{"compound": "(100)-oriented GaAl₄Sb₅ surface", "space_group": "Imm2, No. 44", "system": "slab thickness = 4.3 Å", "method": "PBEsol", "surface energy [J/m²]": 0.53}
{"compound": "(101̄0)-oriented NaLi₆Sc surface", "space_group": "R3̄m, No. 166", "system": "slab thickness = 4.3 Å", "method": "PBEsol", "density of states within about 0.2 eV of the Fermi level [states/eV per atom]": 0.926}
{"compound": "AlTaO₄", "space_group": "C2/m, No. 12", "system": "neutral aluminum vacancy, relative to the pure elements, supercell of 36 atoms", "method": "r2SCAN", "formation energy [eV]": 13.75}
{"compound": "NaBaP", "space_group": "P-62m", "system": "(10-10) surface, 20.4 Å film", "method": "PBEsol", "electron affinity [eV]": 1.77}
{"compound": "VTaO₄", "space_group": "I4̄m2, No. 119", "method": "PBEsol", "net magnetic moment [μB per atom]": 0.32}
{"compound": "(010)-oriented Sc₃InAlN₅ surface", "space_group": "Cm, No. 8", "system": "slab thickness = 4.5 Å", "method": "PBEsol", "ionization potential [eV]": 4.08}
{"compound": "(100)-oriented Li₂Bi₂Se₃S surface", "space_group": "Imm2, No. 44", "system": "slab thickness = 14.0 Å", "method": "PBE", "ionization potential [eV]": 4.79}
{"compound": "(112̄0)-oriented In₂GaAlN₄ surface", "space_group": "P3m1, No. 156", "system": "slab thickness = 5.1 Å", "method": "PBE", "electron affinity [eV]": 4.58}